First-principles data

Formula & Symmetry & Case & measured & Theory & Remark & Result \\
\hline
Ba2Al & I4/mmm & neutral Al vacancy, 27-atom cell & - & r2SCAN meta-GGA & - & density of states within about 0.4 eV of the Fermi level 0.916 states/eV per atom \\
tetragonal Cu$_4$AgLi$_3$Ba$_4$As$_8$ & I-42m, no. 121 & - & - & MS0 & - & density of states within about 0.4 eV of the Fermi level 0.371 states/eV per atom \\
orthorhombic BiSn$_3$Cu$_4$ & Pmm2, no. 25 & substitutional Sb impurity at the Sn site (Sb$_\text{Sn}$) (site 3 of 3), 8.33% Sb doping & - & r2SCAN meta-GGA & - & density of states within about 0.4 eV of the Fermi level 0.350 states/eV per atom \\
Ca3Ti5SbO12 & P1 & far pair & - & r2SCAN+D3(BJ)-ATM & - & density of states within about 0.4 eV of the Fermi level 0.347 states/eV per atom \\
MoSi2-type PdTi$_2$ & - & - & - & HISS & - & density of states within about 0.4 eV of the Fermi level 0.495 states/eV per atom \\
B2 MoW & Pm-3m & Pb substituting for Mo, 6.25% Pb & - & HSE06 hybrid DFT & - & density of states within about 0.4 eV of the Fermi level 0.345 states/eV per atom \\
monoclinic Sr$_{10}$Si$_{10}$O & C2/m, no. 12 & substitutional Ca impurity at the Sr site (Ca$_\text{Sr}$) (14-fold site), substitution level 1/20 & - & HISS+SOC & - & density of states within about 0.4 eV of the Fermi level 0.219 states/eV per atom \\
trigonal PtRuBaO$_6$ & P312, no. 149 & - & - & HSE06 hybrid DFT & doubtful: the run may have ended in a false, metastable or unconverged electronic or spin state & density of states within about 0.4 eV of the Fermi level 0.228 states/eV per atom; spin polarisation near the Fermi level 96.54 % \\
brownmillerite AlMnCa$_2$O$_5$ & - & substitutional N impurity at the O site (N$_\text{O}$) (next to 2 Al), substitution level 1/20 & - & HSE06 hybrid DFT & doubtful: the cell isn't fully relaxed & density of states within about 0.4 eV of the Fermi level 0.054 states/eV per atom; spin polarisation near the Fermi level 100 %; net spin moment of the cell 15 μB; largest spin moment on one atom 3.515 μB \\
monoclinic Sn$_2$Pd$_3$Au$_2$ & C2/m, no. 12 & - & - & r2SCAN meta-GGA & - & density of states within about 0.4 eV of the Fermi level 0.339 states/eV per atom \\
Si2GeSn & Pmm2 & Bi substituting for Sn (next to 2 Ge and 2 Sn), 1 in 8 & - & DFT (PBEsol) & - & density of states within about 0.4 eV of the Fermi level 0.195 states/eV per atom \\
alpha-W & - & - & shear modulus = 157 GPa (polycrystal, 298 K, typical value, isotropic), Young's modulus = 411 GPa (isotropic), C11 = 515 GPa (bcc, 298 K), C12 = 198 GPa (bcc), C44 = 151 GPa (bcc, single crystal, 298 K) & DFT (PBEsol) & - & density of states within about 0.4 eV of the Fermi level 0.461 states/eV per atom; shear modulus (Hill average) 143.7 GPa; Young's modulus (Hill average) 375.7 GPa; elastic constant C11 533.4 GPa; elastic constant C12 219.8 GPa; elastic constant C44 135.6 GPa \\
tetragonal Al$_2$GaY & P4/mmm, no. 123 & substitutional Tl impurity at the Al site (Tl$_\text{Al}$), substitution level 1/16 & - & r2SCAN+rVV10 & - & density of states within about 0.4 eV of the Fermi level 0.325 states/eV per atom \\
MnAl & Pmma & - & MnAl (τ, P4/mmm): ordered moment = 1.94 μB (for Mn) & PBEsol+SOC & - & density of states within about 0.4 eV of the Fermi level 0.667 states/eV per atom; largest spin moment on one atom 2.262 μB; largest orbital moment on one atom, in size 0.029 μB \\
hexagonal Bi$_2$GaHf$_6$ & P-62m, no. 189 & neutral O in an interstitial position (O$_\text{i}$), 27-atom supercell & - & DFT (PBEsol) & - & density of states within about 0.4 eV of the Fermi level 0.444 states/eV per atom \\
monoclinic Sn$_2$Ge$_5$ & Cm, no. 8 & substitutional B impurity at the Ge site (B$_\text{Ge}$) (site 3 of 10), substitution level 1/30 & - & DFT (PBEsol) & - & density of states within about 0.4 eV of the Fermi level 0.111 states/eV per atom \\
hexagonal AuPt & P6$_3$/mmc, no. 194 & - & - & r2SCAN+SOC & - & density of states within about 0.4 eV of the Fermi level 0.598 states/eV per atom \\
CuGaSn2O6 & R3 & neutral Ga vacancy, 40-atom cell & - & DFT (PBEsol) & doubtful: a missing or small moment may come from starting with too little spin, or none & density of states within about 0.4 eV of the Fermi level 0.524 states/eV per atom \\
rhombohedral PdCoGe$_4$ & R-3m, no. 166 & neutral Pd-site vacancy (V$_\text{Pd}$), 24-atom supercell & - & r2SCAN meta-GGA & - & density of states within about 0.4 eV of the Fermi level 0.398 states/eV per atom \\
hexagonal Fe$_6$MnGe & P-6m2, no. 187 & - & - & DFT (PBEsol) & doubtful & density of states within about 0.4 eV of the Fermi level 1.090 states/eV per atom; spin polarisation near the Fermi level -5.89 %; largest spin moment on one atom 2.316 μB \\
trigonal ZrHfCS & P-3m1, no. 164 & substitutional Te impurity at the S site (Te$_\text{S}$), substitution level 1/8 & - & DFT (PBEsol) & - & density of states within about 0.4 eV of the Fermi level 0.212 states/eV per atom \\
MoSi5C6 & P3m1 & - & - & HSE06 hybrid DFT & - & density of states within about 0.4 eV of the Fermi level 0.109 states/eV per atom \\
cubic GaCo$_2$Fe & Fm-3m, no. 225 & substitutional Ti impurity at the Ga site (Ti$_\text{Ga}$), substitution level 1/8 & - & DFT (PBEsol) & - & density of states within about 0.4 eV of the Fermi level 0.547 states/eV per atom; spin polarisation near the Fermi level -19.04 %; net spin moment of the cell 40.52 μB; largest spin moment on one atom 2.835 μB \\
rhombohedral FeUBa$_3$Se$_6$ & R-3c, no. 167 & substitutional Al impurity at the Fe site (Al$_\text{Fe}$), substitution level 1/4 & - & DFT (PBEsol) & not the ground state & density of states within about 0.4 eV of the Fermi level 0.823 states/eV per atom; spin polarisation near the Fermi level 49.03 %; net spin moment of the cell 17.25 μB; largest spin moment on one atom 2.927 μB \\
rhombohedral Sc$_8$As$_3$PSe$_4$ & R-3m, no. 166 & substitutional Cl impurity at the Se site (Cl$_\text{Se}$) (site 1 of 2), substitution level 1/8 & - & rVV10 & - & density of states within about 0.4 eV of the Fermi level 0.452 states/eV per atom \\
tetragonal InY$_2$LaO & P4/mmm, no. 123 & - & - & HSE06 hybrid DFT & - & density of states within about 0.4 eV of the Fermi level 0.569 states/eV per atom \\
BaSi6 & Cmcm & Ga substituting for Si (site 2 of 3), 1 in 36 & - & r2SCAN meta-GGA & - & density of states within about 0.4 eV of the Fermi level 0.300 states/eV per atom \\
tetragonal Cu$_4$ZrYSi$_4$ & P4/mmm, no. 123 & - & - & DFT (PBEsol) & - & density of states within about 0.4 eV of the Fermi level 0.220 states/eV per atom; shear modulus (Hill average) 80.52 GPa; Young's modulus (Hill average) 203.4 GPa; elastic constant C11 235.3 GPa; elastic constant C12 71.89 GPa; elastic constant C13 109.3 GPa \\
monoclinic Co$_3$Fe$_5$B$_8$ & Cm, no. 8 & - & - & BEEF-vdW & - & density of states within about 0.4 eV of the Fermi level 0.724 states/eV per atom; spin polarisation near the Fermi level -56.96 %; largest spin moment on one atom 1.148 μB \\
tetragonal LuB$_2$C$_2$ & P4/mbm, no. 127 & substitutional N impurity at the C site (N$_\text{C}$), 12.5% N doping & - & SCAN & - & density of states within about 0.4 eV of the Fermi level 0.170 states/eV per atom \\
trigonal SnVS$_2$Se$_2$ & P-3m1, no. 164 & substitutional Cr impurity at the vanadium site (Cr$_\text{V}$), substitution level 1/4 & - & MS0 & - & density of states within about 0.4 eV of the Fermi level 0.243 states/eV per atom; spin polarisation near the Fermi level 66.69 %; net spin moment of the cell 5.277 μB; largest spin moment on one atom 2.903 μB \\
cubic Co$_7$Zr$_4$Ge$_6$ & Im-3m, no. 229 & neutral Co-site vacancy (V$_\text{Co}$) (4-fold site), 34-atom supercell & - & HSE06 hybrid DFT & - & density of states within about 0.4 eV of the Fermi level 0.355 states/eV per atom \\